First-principles data

1. amorphous-phase InGaZnO₄, Ga atom (bonded to 5 O; 3.82 Å from the defect) at an O vacancy (charge 0; the missing O was bonded to 3 In and 1 Zn; nearest metals Zn at 1.6 Å, In at 1.6 Å, In at 2.3 Å, In at 2.5 Å and Ga at 3.6 Å): DFT-r2SCAN (remark: not checked against measurements; a learned potential made the glass; with the core hole its sign may differ) initial-state ΔBE(Ga 1s) vs. the Ga mean in the defect-free film 0.15 eV, initial-state contribution to the Ga 1s binding energy shift, referenced to the same atom with no defect present 0.13 eV